DFT results

compound  symmetry  system  functional  remark  result
TiNb3O8  #10  -0.75% uniaxial deformation along [001]  DFT (PBEsol)  -  density of states within about 0.4 eV of the Fermi level 0.473 states/eV per atom; energy relative to the unstrained cell 0.266 meV/atom; uniaxial stress, positive in tension -0.969 GPa
RuWS4  #14  at 5 GPa  WC  -  density of states within about 0.4 eV of the Fermi level 0.624 states/eV per atom
NbVAs2Cl2  #10  +2% (010) biaxial strain  DFT (PBEsol)  doubtful: the average over energy may be far from the value at the Fermi level itself, and can even change the other way  density of states within about 0.4 eV of the Fermi level 0.444 states/eV per atom
Nb2Sr3S7  #12  -  DFT (r2SCAN)  -  density of states within about 0.4 eV of the Fermi level 0.248 states/eV per atom
VW  Cmmm  -  DFT (PBE)  -  density of states within about 0.4 eV of the Fermi level 0.841 states/eV per atom
BaMo6S8  R-3  -1.5% biaxial strain in the (0001) plane  DFT (PBEsol)  -  density of states within about 0.4 eV of the Fermi level 0.521 states/eV per atom; energy relative to the unstrained cell 3.531 meV/atom; mean in-plane stress, positive in tension -2.182 GPa
LiPb  Pmmn  -  DFT (PBE)  -  density of states within about 0.4 eV of the Fermi level 0.371 states/eV per atom
Co6TiSiGe5  P6mm  +1.5% uniaxial strain along [0001], other dimensions held  DFT (LDA)  -  density of states within about 0.4 eV of the Fermi level 0.826 states/eV per atom; largest spin moment on one atom 0.000 μB